Simulation summary

We ran DFT-PBEsol on a N monovacancy (V_N) in rock-salt ZrN (remark: not checked against measurements) and found that its relaxation volume ΔV_rel is 0.3 Å3, its dE_f/dε for biaxial strain in the (001) plane, tension positive is -7 meV/% and its dE_f/dε (uniaxial stress ∥ [100], tensile ε > 0) is -3 meV/%.
We ran DFT (r2SCAN) on Zr on the Si site (Zr_Si) in ZrSi [Cmcm, #63] and found that its relaxation volume V_rel calculated with a supercell of 192 lattice sites is 14.9 Å3, its minimum interatomic distance between the defect atom and Si is 2.63 Å, its distance of the Zr defect atom from the centre of its site is 0.24 Å and its Bader charge of the Zr defect atom is 0.17 e.